DFT results

According to DFT-PBEsol, Fe₃Ni₅ (space group P4/mmm) has a density ρ of 8.974 g/cm³, a mean nearest-neighbour (NN) spacing of 2.468 Å, a unit-cell parameter a of 2.470 Å, a cell length c of 13.98 Å and a ⟨d⟩ from the Fe site to its 12 NNs of 2.471 Å.

According to mBEEF, Mg₃LaZr₂ (space group P4/mmm) has a V/N of 24.1 Å³/atom.

According to DFT (r2SCAN), CuGeF₄ (space group C2/c) (at 6 GPa) has a unit-cell parameter a of 6.770 Å, a lattice parameter b of 10.82 Å, a cell length c of 4.923 Å, a density ρ of 4.871 g/cm³, a mean nearest-neighbour (NN) spacing of 1.933 Å and a minimum first-shell coordination distance d_min of F of 1.848 Å.

At the DFT (r2SCAN) level, ZrRuCoGe (space group F-43m) shows a unit-cell parameter a of 6.171 Å, a density ρ of 9.156 g/cm³ and a mean nearest-neighbour (NN) spacing of 2.672 Å.

At the r2SCAN+D3(BJ) level, TaV2S4Se2 (space group P3m1) shows a net magnetization of 0.30 μ_B/atom.

According to MACE-MPA-0 (machine-learned potential), RhPt₈ (space group I4/mmm) (-1.5% uniaxial strain along [001]) has a strain energy E_s of 1.199 meV atom⁻¹ and a uniaxial stress (tension positive) of -1.613 GPa.

According to PET-OMat-S (machine-learned potential), Ca₂Au₄GaGe₃ (space group P-4m2) has a V/N of 21.1 Å³/atom.

At the hybrid DFT (HSE06) level, BaSrGeAs2 (space group P21) (+1.5% biaxial strain in the (001) plane, other dimensions held) shows a computed lowest direct bandgap of 1.280 eV.

According to r2SCAN+rVV10, C₁₀H₁₀FeN₄O₁₀ (space group P-1) (at 3 GPa) has a maximum site-projected spin moment of 3.552 μB.

According to TPSS, Sc₃Ga₂Al₃P₈ (space group Cmm2) has an electron effective mass of 0.36 m_0.

At the DFT (r2SCAN) level, PtCo₃Al (space group Imm2) (on the lattice of PtCu3Al) shows a longitudinal acoustic velocity (polycrystalline average) of 4.825 km s⁻¹, a polycrystalline transverse sound velocity of 2.377 km s⁻¹ and a Debye temperature from elastic wave velocities of 340.3 K.

At the DFT-PBEsol level, NaCl-type scandium phosphide shows a longitudinal acoustic velocity (polycrystalline average) of 7.449 km s⁻¹, a polycrystalline transverse sound velocity of 4.372 km s⁻¹ and a Debye temperature from elastic wave velocities of 549.5 K.